First-principles data

Ir<sub>6</sub>Ni<sub>5</sub>Fe (Immm) was studied in r2SCAN, where its local magnetic moment on Fe equals 3.06 Bohr magnetons.
Within r2SCAN, Pd<sub>4</sub>Nb<sub>5</sub>Si<sub>4</sub> (I4/m) is found to have an orbital-resolved DOS at E<sub>F</sub> for Nb 4d (eV⁻¹ per Nb atom) of 1.06, an orbital-resolved DOS at E<sub>F</sub> for Pd 4d (eV⁻¹ per Pd atom) of 0.46 and an orbital-resolved DOS at E<sub>F</sub> for Si 3p (eV⁻¹ per Si atom) of 0.26.
Sc3CoNa3O8 (R-3m, no. 166) was studied in r2SCAN+U, where its n(Co 3d) per atom summed over filled states equals 6.9, its occupied Co 3d band center relative to the valence band maximum equals -3.22 eV, its n(Sc 3d) per atom summed over filled states equals 1.2, its occupied Sc 3d band center relative to the valence band maximum equals -2.30 eV, its n(O 2p) per atom summed over filled states equals 5.0 and its occupied O 2p band center relative to the valence band maximum equals -1.83 eV.
PbAl<sub>5</sub>Ra<sub>5</sub> (P-6m2) was studied in r2SCAN, where its d<sub>NN</sub>(Al–Al) equals 2.66 Å, its distance between the nearest radium and aluminum atoms equals 3.65 Å and its distance between the nearest radium and lead atoms equals 3.68 Å.
Within r2SCAN, Y3S4 (I4/mmm) is found to have an energy width ΔE of the hyperbolic window of 0.32 eV and an average interband contribution to Im(ε) in the 800–2500 nm range of 0.23.
Within r2SCAN+rVV10, Se (P3<sub>2</sub>21) is found to have an energy separation between the two highest valence bands of 0.19 eV.
Within r2SCAN, breathing pyrochlore Cr<sub>4</sub>GaCuS<sub>8</sub> is found to have a ∂E<sub>g</sub>/∂p of -13.4 meV/GPa, a calculated V(dE_g/dV) of 1.30 eV, a calculated logarithmic volume derivative of the minimum direct bandgap of 1.30 eV, a fractional change in magnetic moment per fractional change in volume of 0.44 and an incompressibility K of 97.1 GPa.
C<sub>17</sub>H<sub>12</sub>N<sub>2</sub>O (P-1) was studied in r2SCAN+rVV10, where its mean C Bader volume equals 10.3 Å³, its mean H Bader volume equals 6.4 Å³, its mean O Bader volume equals 13.8 Å³ and its mean N Bader volume equals 22.1 Å³.